At the B3LYP-D4/C-PCM with no outer waters level, aqueous [Cu(NH3)(OH)] (linear, singlet) shows a bond length from Cu to ammonia of 1.919 Å and a bond length from Cu to hydroxide of 1.845 Å.